First-principles data

cadmium metavanadate (CdV2O6) (Amm2, #38) by LDA (remark: doubtful) → hole effective mass (harmonic mean over directions) 1.951 m0
In6P3BiSb2 (P3m1) by r²SCAN → formation energy -0.21 eV atom⁻¹
Mg-Sc-Ru compound MgSc2Ru (P4/mmm, #123), at the lattice parameters of MgSc2Zr by HSE (remark: without LO-TO splitting) → highest-frequency Γ mode without LO–TO splitting 282 cm⁻¹
VNi2Si2 (P4/mbm) by HSE (remark: doubtful: it includes the strain energy of another functional's geometry) → formation energy -0.50 eV atom⁻¹
alpha-tin(II) sulfide (Pnma, #62), -3% (001) biaxial strain by HSE → computed smallest direct gap 1.553 eV, energy relative to the unstrained structure 5.853 meV/atom, average in-plane stress (tensile positive) -1.289 GPa; vs measured: unstrained SnS (orthorhombic, Pnma): smallest direct gap 1.3 eV
tantalum niobium ruthenium nitride TaNb3RuN5 (P3m1, #156) by HSE (remark: doubtful: it includes the strain energy of another functional's geometry) → formation energy -0.76 eV atom⁻¹
Al6P2AsSb3 (P3m1, #156), at the lattice parameters of Ga6P2AsSb3 by r²SCAN → ⟨d_NN⟩ 2.480 Å, mean Al-site bond distance (CN = 4) 2.531 Å
Sr2In2PAs (P-6m2, #187) by HSE → density of electronic states g(E) within roughly 0.2 eV on either side of the Fermi level 0.542 states/eV per atom
Ba2AsTaO6 (Fm-3m) by SevenNet-0+D3(BJ) (machine-learned potential) → formation energy -2.55 eV atom⁻¹
tetragonal diplatinum silicide, +1.2% (100) biaxial strain by HSE12 (remark: without LO-TO splitting) → highest-frequency Γ mode without LO–TO splitting 327 cm⁻¹
magnesium zinc oxide Mg3ZnO4 (R-3m, #166) by GGA-PBEsol → m_e* 0.33 m0
lanthanum silver telluride LaAgTe2 (P212121, #19) by r²SCAN → volume 33.2 Å^3/atom
sodium scandium bismuth oxide NaSc2BiO6 (R3, #146) by GGA-PBEsol → isotropic shear modulus μ (Hill approximation) 56.98 GPa, VRH Young's modulus 147.8 GPa, elastic stiffness constant C11 215.8 GPa, elastic stiffness constant C12 102.9 GPa, elastic stiffness constant C13 71.91 GPa
2H delafossite silver aluminum oxide by GGA-PBEsol → ε(0) 10.8
lithium orthothiophosphate (Li3PS4) (I-42m, #121), at the lattice parameters of Li3PSe4 by r2SCAN+D3(BJ) → lowest q = 0 optical phonon frequency ν_opt (minus sign if imaginary) 106.8 cm⁻¹, average high-frequency dielectric constant 3.644, directionally averaged long-wavelength refractive index 1.909, optical anisotropy Δn (n_e − n_o) 0.033
SnGe3Se8 (C2) by r²SCAN → volume 29.3 Å^3/atom